PdIn2 in I4/mcm, biaxial ε∥ = +0.8%, (100) plane
functional: DFT-PBEsol
softest optical mode frequency at q = 0 (negative if unstable): 76.48 cm⁻¹

ZrPt2S2Te4 in P3m1, pressure: 1.5 GPa
functional: r2SCAN+rVV10
softest optical mode frequency at q = 0 (negative if unstable): 30.18 cm⁻¹

CdGa3 in P4/mmm
functional: PET-OMAD-S (machine-learned potential)
softest optical mode frequency at q = 0 (negative if unstable): 47.37 cm⁻¹

spinel cadmium indium oxide
functional: PET-OMat-S (machine-learned potential)
softest optical mode frequency at q = 0 (negative if unstable): 82.10 cm⁻¹

NaS in Cmce
functional: DFT-PBEsol
softest optical mode frequency at q = 0 (negative if unstable): 64.62 cm⁻¹
average electronic part of the relative permittivity: 4.060
long-wavelength refractive index n∞ averaged over polarisation directions: 2.015

La2Ni2GeSi in P-6m2
functional: DFT (LDA)
softest optical mode frequency at q = 0 (negative if unstable): 77.87 cm⁻¹

TlMgAlCl6 in P312
functional: DFT-PBEsol
softest optical mode frequency at q = 0 (negative if unstable): 41.02 cm⁻¹
average electronic part of the relative permittivity: 3.150
long-wavelength refractive index n∞ averaged over polarisation directions: 1.775
extraordinary minus ordinary refractive index: 0.022

TiSnO in P3m1
functional: r2SCAN+rVV10
softest optical mode frequency at q = 0 (negative if unstable): 76.47 cm⁻¹

CsMg2Cd2Bi3 in P4mm
functional: DFT-PBEsol
softest optical mode frequency at q = 0 (negative if unstable): 15.78 cm⁻¹

Na2CaHfTe4 in P2/m, at 8 GPa
functional: DFT-HSE06
softest optical mode frequency at q = 0 (negative if unstable): 48.11 cm⁻¹

TaRhZn2 in P4mm
functional: PET-OMat-S (machine-learned potential)
softest optical mode frequency at q = 0 (negative if unstable): 115.7 cm⁻¹

FrK3I4 in Cmmm
functional: DFT-HSE06
softest optical mode frequency at q = 0 (negative if unstable): 25.13 cm⁻¹

SrAg2Ga in R-3m
functional: DFT-r2SCAN
softest optical mode frequency at q = 0 (negative if unstable): 43.16 cm⁻¹

RuIrAu2 in I-4m2
functional: DFT (LDA)
softest optical mode frequency at q = 0 (negative if unstable): 114.0 cm⁻¹

Ba2SrCaSe4 in P2/m
functional: DFT-PBEsol
softest optical mode frequency at q = 0 (negative if unstable): 57.79 cm⁻¹
average electronic part of the relative permittivity: 5.638
long-wavelength refractive index n∞ averaged over polarisation directions: 2.374

CsRb3Sr2Ca2As4 in Fmm2, pressure: 1 GPa
functional: DFT-r2SCAN
softest optical mode frequency at q = 0 (negative if unstable): 34.13 cm⁻¹
average electronic part of the relative permittivity: 5.315
long-wavelength refractive index n∞ averaged over polarisation directions: 2.305